Computed values

GaN, B substitutional on Ga paired with a Fe substitutional on Ga, charge 0, spin 5/2, about C1 symmetry, nucleus: Ga with 4 N at 1.95 to 1.96 Å, 3.24 Å from the atom with the most spin; DD-PBE0 on HSE06 geometries (remark: the isotropic part lacks core polarization); A_iso(⁶⁹Ga): 6.49 MHz; axial hyperfine coupling constant b of ⁶⁹Ga (with A∥ = a + 2b): 0.99 MHz